Computed values

Formula, Symmetry, System, Functional, Remark, Result
amorphous In-Ga-Zn oxide (In:Ga:Zn = 5:1:3), -, "O atom (neighbours Zn at 1.88 Å (which has 4 O), In at 2.05 Å (5 O), In at 2.09 Å (6 O); 3.1 Å from the defect) at interstitial H (charge -1; as H on metal; nearest metals In at 1.8 Å, In at 2.0 Å, Zn at 2.5 Å, Zn at 2.7 Å and In at 2.9 Å)", LAK on r2SCAN geometries, such values missed their lab check; a learned potential made the glass; usually not the lowest form at this charge, NQCC C_Q for ¹⁷O 3.90 MHz; η (EFG) 0.54
amorphous In-Zn-O with In:Zn = 1:2, -, "O atom (neighbours Zn at 1.91 Å (which has 3 O), Zn at 2.00 Å (5 O), Zn at 2.04 Å (4 O), Zn at 2.20 Å (5 O); 2.49 Å from the defect) at an O vacancy holding one H (charge +1; as H on metal; the missing O was bonded to 4 Zn; nearest metals Zn at 1.8 Å, Zn at 1.8 Å, Zn at 2.0 Å, Zn at 2.4 Å and Zn at 3.1 Å)", DFT-r2SCAN, such values missed their lab check; a learned potential made the glass, NQCC C_Q for ¹⁷O 2.77 MHz; η (EFG) 0.32
near-interface V_Si at SiO2/4H-SiC(1-100), -, "3.8 Å into the 4H-SiC from interface 2, at a site bonded to 4 C", DFT-HSE06, one site in one model; this method missed its lab check, "isotropic C-13 hyperfine coupling of the atom with the largest spin density, charge state -3 122.9 MHz"
amorphous In-Ga-O with In:Ga = 2:1, -, "Ga atom (bonded to 4 O; 3.04 Å from the defect) at interstitial H (charge -1; as H on metal; nearest metals In at 1.8 Å, Ga at 2.5 Å, Ga at 2.8 Å, Ga at 2.9 Å and Ga at 3.0 Å)", DFT-r2SCAN, "not checked against measurements; a learned potential made the glass; usually not the lowest form at this charge; includes a lasting rearrangement of the glass; without the cell's charged background, about 0.2 eV higher per unit of positive charge; with the core hole its sign may differ", "initial-state gallium 1s core-electron binding energy minus its mean value in the film without defects 0.55 eV; initial-state contribution to the Ga 1s binding energy shift, referenced to the same atom with no defect present 0.16 eV"
polar orthorhombic Hf0.25Zr0.75O2 (space group 29) with cation-site Al at 6.25% and compensating O vacancies on 1.56% of the O sublattice, -, "stress-free, one quasi-random Zr23Hf7Al2O63 cell, single domain, axis 1 the long one and 3 along the polarization as counted from fluorite", DFT-r2SCAN, not checked against measurements, elastic stiffness constant C11 303 GPa; elastic stiffness constant C22 385 GPa; elastic stiffness constant C33 395 GPa; elastic stiffness constant C23 132 GPa; elastic stiffness constant C13 92 GPa; elastic stiffness constant C12 120 GPa
a single Ag adatom on graphene under 1.5% of biaxial tension, -, -, transition-state theory on PBEsol, "the same calculation in r2SCAN+rVV10 missed its lab check on barriers; the prefactor is assumed, and may be tenfold off; only a scale, as the barrier is under 3 kT", "surface-diffusion hop rate per path, lowest-barrier direction, 25 °C 4.2e+12 s⁻¹; surface-diffusion hop rate per path, lowest-barrier direction, 100 °C 5.7e+12 s⁻¹; surface-diffusion hop rate per path, lowest-barrier direction, 250 °C 8.7e+12 s⁻¹; surface-diffusion hop rate per path, lowest-barrier direction, 400 °C 1.2e+13 s⁻¹"
rutile TiO2, -, "substitutional mercury impurity at the titanium site (Hg_Ti), net spin 0 μB at charge 0 and 1 μB at charge -1, in a metastable form at charge 0", DD-r2SCAN, one charge is never the lowest (negative U); depends on the cell's size; such values missed their lab check, "E_rel (q = 0, from the q = -1 geometry) 0.86 eV; Huang–Rhys factor S for relaxation in charge state 0 from the geometry of charge state -1 14; energy of the effective phonon mode at charge 0, 1D configuration coordinate for the 0/-1 transition 51 meV; E_rel (q = -1, from the q = 0 geometry) 1.01 eV; Huang–Rhys factor S for relaxation in charge state -1 from the geometry of charge state 0 18; energy of the effective phonon mode at charge -1, 1D configuration coordinate for the 0/-1 transition 51 meV"
interfacial Ge dangling bond (Si₂Ge back-bonds) at SiO2 on unstrained Si0.5Ge0.5(001), -, "1.4 Å into the Si0.5Ge0.5 from interface 1, total charge +1, reaction: Ge-H + H in a bond of the channel → bare Ge + H2", DFT-HSE06, one path at one site in one model; this method missed its lab check, "initial-state energy relative to an isolated neutral dangling bond, gas-phase H2 and a hole at the valence-band maximum of Si0.5Ge0.5 0.24 eV; transition-state energy relative to an isolated neutral dangling bond, gas-phase H2 and a hole at the valence-band maximum of Si0.5Ge0.5 1.02 eV; product-state energy referenced to the neutral dangling bond alone, gaseous H2 and a hole at the valence band edge of Si0.5Ge0.5 0.16 eV"
H/Si0.5Ge0.5(100)-(2×1) at a coverage of one H on each dimer atom, -, "etch step (*Ge)(*Si)(*SiH)GeH + HF(g) → (*Si)(*SiH)GeHF + *GeH (HF breaking the Ge-Ge back bond), at the Ge that starts bonded to H at 1.54, Si at 2.40, Si at 2.46 and Ge at 2.44 Å, whose 2.44 Å bond breaks, 1.22 nm² cell", RPBE//r2SCAN+rVV10, not checked against measurements; one random arrangement of the alloy, adsorption energy ΔE_ads of the unreacted species (more negative = more strongly bound) 0.02 eV; reaction energy ΔEr (product relative to isolated reactants) 0.79 eV
a-InGaZnO (In:Ga:Zn = 1:3:6), -, O atom (of those within 4 Å) whose 1s level changes most at an O vacancy holding two H (charge 0), HSE06 ΔSCF on r2SCAN geometries, not checked against measurements; a learned potential made the glass; some sites include a lasting rearrangement of the glass, "mean shift in O 1s core-electron binding energy (ΔCEBE) across 8 sites, measured from the oxygen average in the defect-free film 0.13 eV; O 1s binding energy minus its mean over O atoms in the defect-free film, lowest of 8 sites -0.62 eV; highest O 1s core-level shift among 8 sites, relative to the mean O 1s binding energy of the defect-free film 0.67 eV; O 1s binding energy shift scatter (1σ, 8 sites) 0.45 eV"
adatom of H on free-standing monolayer ZrNCl (β), -, -, DFT-HSE06, "the same atoms are lower as another defect; such sites, shapes and spins missed their lab check", net magnetic moment from spin at q = +1 0.0 Bohr magnetons; nearest-neighbor distance of the H atom (to Cl) in the +1 charge state 1.30 Å; H height above the top atomic layer in charge state +1 0.97 Å; Bader charge of the H atom in charge state +1 0.36 e; net magnetic moment from spin at q = 0 1 Bohr magnetons; distance from the H atom to its nearest Zr (charge 0) 5.70 Å
α-cristobalite SiO2(101) with a single-silanol density of 4.9 nm⁻², -, "reaction O-Pd(acac)* + H2 → O-PdH* + Hacac (co-reactant's ligand exchange; following O-H* + Pd(acac)2 → O-Pd(acac)* + Hacac; the grafted Pd is bonded to one O and one OH of the surface), 1.63 nm² cell", transition-state theory on RPBE//r2SCAN+rVV10, r2SCAN+rVV10 missed its lab check on barriers, "log10 reaction rate (s⁻¹ per free site, from the gas, 1 Torr, 100 °C) -14.2; log10 reaction rate (s⁻¹ per free site, from the gas, 1 Torr, 200 °C) -10.3; log10 reaction rate (s⁻¹ per free site, from the gas, 1 Torr, 300 °C) -7.9; log10 reaction rate (s⁻¹ per free site, from the gas, 1 Torr, 400 °C) -6.1"
the gas-phase ligand exchange Ti(N(CH3)2)4 + AlI3 → Ti(N(CH3)2)3I + Al(N(CH3)2)I2, -, -, ωB97X-D3(BJ), -, ΔS of reaction at 1 bar and 298 K -3.9 J/(mol K); ΣZPE(products) − ΣZPE(reactants) 6.2 kJ/mol
wurtzite Al0.75Sc0.25N with As on 8.33% of the anion sites, -, "stress-free, one quasi-random Al36Sc12N44As4 cell, uniform polarization reversal through the layered hexagonal structure", r2SCAN+rVV10, not checked against measurements, "polarization reversal barrier 235.1 meV per formula unit; energy of the polarization-reversed state with respect to the starting state, for a fixed dopant arrangement 35.2 meV per formula unit; Ps = ΔP/2 along the c axis 104.3 μC/cm²"
monoclinic Ga2O3, -, "lithium–silicon complex (Li_Ga–Si_Ga), charge -1, on the Ga site with 4 O at 1.84 to 1.87 Å and the Ga site with 6 O at 1.94 to 2.07 Å", DFT-r2SCAN, such values missed their lab check, initial-state O 1s core-level shift ΔEB with respect to the perfect crystal for the atom at 3.1 Å from the defect centre -1.40 eV; initial-state O 1s core-level shift ΔEB with respect to the perfect crystal for the atom at 3.3 Å from the defect centre -1.12 eV; initial-state O 1s core-level shift ΔEB with respect to the perfect crystal for the atom at 3.7 Å from the defect centre -1.18 eV
reaction of BBrI2 with HI to form BI3 and HBr in the gas phase, -, -, ωB97M-V//ωB97X-D3(BJ), -, enthalpy change from reactants to products at 298 K 16.2 kJ/mol; molar Gibbs energy change on reaction at 100 °C and a pressure of 1 bar 19.9 kJ/mol; molar Gibbs energy change on reaction at 200 °C and a pressure of 1 bar 21.0 kJ/mol; molar Gibbs energy change on reaction at 300 °C and a pressure of 1 bar 22.1 kJ/mol; molar Gibbs energy change on reaction at 400 °C and a pressure of 1 bar 23.3 kJ/mol
antipolar o-HfO2 (Pbca) with 6.25% of cation sites occupied by Al and 3.12% by W, -, "stress-free, one quasi-random Hf29Al2WO64 cell", DFT (LDA), not checked against measurements, pseudocubic short-axis length 4.921 Å; length of the middle pseudocubic axis 4.983 Å; largest of the three pseudocubic cell lengths 5.149 Å
"missing O atom with H added, near the boundary of amorphous HfO2 on amorphous SiO2", -, 2.0 Å into the amorphous HfO2 from interface 1, TASK, one site in one model; the passivant doesn't stay bonded at the defect; a nearby site is lower; a lower state of another sort isn't counted; includes a wider rearrangement of the stack; the same calculation in HSE06 missed its lab check, +3/+1 CTL referenced to the VBM of amorphous HfO2 1.80 eV
bismuth interstitial in amorphous La2O3, -, "charge +5, Fermi level at mid-gap, mean over cells' lowest sites", r2SCAN+rVV10 on r2SCAN geometries, not checked against measurements; a learned potential made the glass; the glass settled further in some cells; charge or spin leaves the guest in some cells, E_sol vs. bulk Bi 3.33 eV; E_sol vs. isolated Bi atom 0.78 eV
monoclinic ZrO2, P21/c, "La on Zr's site next to a vacancy of O, charge +2, spin 1/2, on the O site with 3 Zr at a mean 2.09 Å, about C1 symmetry, nucleus: La with 7 O at 2.24 to 3.00 Å, part of the defect, 3.29 Å from the atom with the most spin", PBEsol on HSE06 geometries, -, atomic spin population (Voronoi partitioning) -0.003 electrons
tetragonal NbP, I41md, "freestanding 0.67-nm-thick (100)-oriented thin film, 4 atomic layers, with 2.6 Cl atoms/nm² adsorbed in an ordered layer on the top face, 300 K, current along [010]", PBEsol on rescaled r2SCAN geometries, not checked against measurements, ballistic conductance per unit width at E − EF = -0.2 eV 3.72 G₀/nm; ballistic conductance per unit width at E − EF = -0.1 eV 3.40 G₀/nm; ballistic conductance per unit width at E − EF = +0.1 eV 3.74 G₀/nm; ballistic conductance per unit width at E − EF = +0.2 eV 2.76 G₀/nm
β-Si3N4(0001) with 6.0 NH2/nm² and 6.0 NH/nm², -, "loss peak (mostly the antisymmetric N-H stretch of weakly hydrogen-bonded NH2 bonded to Si) in the infrared difference spectrum (after less before, reacting groups only, field normal to the surface, 20 cm-1 line width) of the step N-H* + SiCl4 → N-SiCl3* + HCl, 1.5 nm² cell", r2SCAN+rVV10, such values missed their lab check in r2SCAN+rVV10; the product may have lower forms, harmonic frequency 3601 cm^-1
aqueous oxidation of the Si-Si bond of SiH-Si under the dimer of a nine-atom cage cut from Si(100) and capped with H (a cluster model of silicon) by peracetic acid, -, "3 further explicit waters, etchant at 1 mol/L, multistep oxidation", r2SCAN-D4/SMD//B3LYP-D4, "this method missed its lab check; no saddle was found, so a constrained structure stands in for it", free energy of the Si–O bond-forming transition state TS1 relative to the isolated reactants at 25 °C 75.6 kJ/mol
hexagonal Ti, P63/mmc, "P–vacancy complex, vacancies in equilibrium, under 1 bar each of PH3 and H2, if no compound forms", PBEsol on rescaled r2SCAN geometries, "not checked against measurements; beyond the dilute limit, so only a formal value", log10 of the phosphorus solubility (atoms per host atom) at 100 °C 30.2; log10 of the phosphorus solubility (atoms per host atom) at 400 °C 17.3; log10 of the phosphorus solubility (atoms per host atom) at 800 °C 11.5